DFT results

DFT-r2SCAN predicts that tetragonal SrRuPdGe2 (I-4m2) has an EFG V_zz (Sr) of -4.53 ×10²¹ V/m², a (V_xx − V_yy)/V_zz at the Sr site of 0.00, a size of the Sr NMR quadrupolar coupling C_Q of 33.4 MHz, a frequency of the uppermost Sr NQR line of 5.57 MHz, an EFG V_zz (Ru) of -3.12 ×10²¹ V/m² and a (V_xx − V_yy)/V_zz at the Ru site of 0.00.